{"formula": "orthorhombic barium silicide", "xc": "diffusion Monte Carlo on cohesion (with LDA's fixed nodes, against r2SCAN+rVV10)", "change in cohesive energy on going from DFT to diffusion QMC [eV/atom]": -0.26}
{"formula": "La2Fe8Ni9", "sg": "R-3m", "xc": "r²SCAN", "formation energy per atom [eV/atom]": -0.06}